DFT results

dissociation of BiF$_{2}$ into BiF and F in the gas phase / ωB97M-V//ωB97X-D3(BJ) (remark: not checked against measurements) / dissociation energy at 0 K 3.80 eV
gas-phase dissociation MoCpH(CO) → MoCp(CO) + H / B2GP-PLYP-D3(BJ)//ωB97X-D3(BJ) (remark: not checked against measurements; a ground state's spin is unsure; spin-contaminated) / dissociation energy at 0 K 2.69 eV
gas-phase dissociation n-C3F7I → CF2ICF2 + CF3, parent molecule: heptafluoro-1-iodopropane / r2SCAN-D4//ωB97X-D3(BJ) (remark: not checked against measurements) / dissociation energy at 0 K 3.46 eV
dissociation of GaCl$_{2}$I into GaCl$_{2}$ and I in the gas phase / PBE0-D3(BJ)//ωB97X-D3(BJ) (remark: not checked against measurements) / dissociation energy at 0 K 2.90 eV